DFT results

DFT-r2SCAN predicts that LaHfSbO₆ (112̄0) (space group P312) (5.4 Å thick layer) has an IP of 6.92 eV.
PET-OMAD-S (machine-learned potential) gives Au-site Li in Nb₃Au₂ (space group I4/mmm) (site fraction 1/10) a substitution energy E_sub of 0.53 eV.
BLYP gives PbSe (112̄0) (space group P6₃/mmc) (8.4 Å thick layer) a conduction band minimum below the vacuum level of 3.48 eV. Experimentally, PbSe (Fm-3m) has an electron affinity of 4.2 eV.
DFT-HSE06 gives the (100) surface of YNiO3 (space group Pnma) (11.0 Å film) (remark: doubtful) a theoretical E_gap of 0.66 eV.
SOGGA predicts that Hf substituting for Zr (next to 1 N and 3 O) in Zr8N2O3 (space group C2/m) (1 in 16) has a N(E) within ~0.4 eV of E_F of 0.456 states/eV per atom.
r²SCAN+D4 gives Cd₂HgSe₂Te (space group Cm) a theoretical widest band gap in the vicinity of the Fermi level of 0.383 eV and a theoretical E_LUMO − E_HOMO of 0.383 eV.
DD-RSH-CAM predicts that Y-site Pb (site 2 of 2) in YInO₃ (space group P6₃cm) (site fraction 1/6) has a theoretical E_LUMO − E_HOMO of 1.639 eV, a M_tot per cell of 1 μB and a highest spin magnetic moment among all atomic sites of 0.308 μB.
revTPSS predicts that MgHg₂S₃ (010) (space group Imm2) (18.4 Å thick layer) (remark: doubtful: it includes the strain energy of another functional's geometry) has a surface formation energy of 0.18 J/m².
r²SCAN+rVV10 gives a neutral Fe vacancy in CaFeSbO₅ (space group C2/c) (vs. pure elements, 32 atoms/cell) (remark: doubtful: it includes the strain energy of another functional's geometry) a defect formation energy of 7.86 eV.
DFT-HSE06 predicts that Zn₂AlIn₃Si₂N₈ (space group C2) has a mass density of 5.762 g cm⁻³, an average distance from each atom to its closest neighbor of 1.868 Å, a unit cell dimension a of 6.577 Å, a lattice parameter b of 8.926 Å, a lattice constant c of 6.582 Å and an interaxial angle β in the conventional cell of 90.01 °.
HSE06+D3(BJ) predicts that a 2D sheet of Zr₃VTe₈ (space group R3̄m) (2L) has a theoretical E_gap of 0.00 eV.
DFT-PBEsol gives RbKCdSn (space group Amm2) a mean atomic volume of 38.4 Å3/atom.